| compound | space group | system | theory | remark | total-energy difference E − E(ordered C222) [meV/atom] |
|---|---|---|---|---|---|
| intermetallic Ta2Ni3PdAu2 | Ibam | Ibam configuration, 25% heteroatomic pairs | r²SCAN+rVV10 | doubtful: it includes the strain energy of another functional's geometry | -34.27 |